r2SCAN+rVV10 gives a Sb atom (bonded to 3 Cu of the surface) of reacted SbI3 (split into Sb (on Cu) and 3 × I (on Cu)) on bare Cu(111) slab (at a coverage of 1.14/nm²) (remark: other products may be lower) a distance from Sb to the nearest surface Cu atom of 2.50 Å, a distance from Sb to the farthest surface Cu atom bonded to it of 2.51 Å and a perpendicular height above the outermost heavy atom of the adsorbate-free substrate of 2.0 Å.